According to r²SCAN+rVV10, the ligand transfer F* + SiCl4 → Cl* + SiFCl3, which hands Cl to a top Sc atom (originally bonded to 5 F) on ScF3(100) at its fivefold site (in-plane supercell area: 1.62 nm2) has an equilibrium length of the newly formed Cl-Sc bond in the optimized product structure of 2.66 angstrom.